C2 O6 Sn1 (C222) | DFT-PBE | heat of formation: -0.77 eV per atom
Ag1 Au1 Ni2 (P2/m) | DFT-PBEsol | mass per unit volume: 12.74 g cm⁻³ | ⟨dNN⟩: 2.649 Å | cell length a: 4.554 Å | b: 2.725 Å | cell parameter along the c axis: 4.731 Å | conventional unit cell angle β: 110.4 degrees
Bi2 Fe1 Mn1 O6 (P4/mmm) | DFT-PBE | V/N: 11.6 Å3/atom
AgCu2Sn (R3m) | DFT-PBEsol | V/N: 15.5 Å3/atom
cubic perovskite SrHfO3 | DFT-PBEsol (remark: doubtful) | min. optical phonon freq. at Γ (imag. as negative): -51.27 cm^-1
Fe1 Mn1 S1 Se1, 2D sheet | DFT-PBEsol (remark: doubtful) | electronic DOS in a window of about ±0.2 eV centered on the Fermi energy: 0.521 states/eV per atom | spin polarization near EF: -19.19 % | maximum atom-resolved spin moment: 2.331 μB
Y2Sc5GaN8 (P4/mmm), +2% biaxial strain in the (001) plane | SevenNet-l3i5 (machine-learned potential) | V/N: 12.6 Å3/atom
Bi1 Ga1 In2 Sb2 (Imm2) | DFT-PBEsol | V/N: 33.7 Å3/atom
Co9 Nb1 Ta1 Ti1 (P4mm), ε_biax = +3% in the (110) plane, all other strains zero | DFT-PBEsol | ⟨dNN⟩: 2.523 Å | shortest Nb–neighbor distance in the first coordination shell: 2.523 Å | maximum distance from Nb to its first-shell neighbors: 2.599 Å
fcc Fe (Fm-3m) | AM05 (remark: not the ground state) | electronic DOS g(EF): 1.581 states/eV per atom | mean carrier speed at the Fermi energy: 3.852 10⁵ m/s | maximum atom-resolved spin moment: 0.000 μB; vs experiment: ordered moment = 0.7 μB (γ (fcc), for Fe, approximate, metastable γ-Fe at low temperature)
TiSnS2Se2 (Cm), -3.6% uniaxial strain along [100], other dimensions held | PET-OMat-S (machine-learned potential) | E_strain: 6.605 meV/atom | σ (uniaxial, tension positive): -2.566 GPa
InAl2N3 (P63mc) | DFT-r2SCAN | direction-averaged hole mass mh (harmonic mean): 0.772 m_0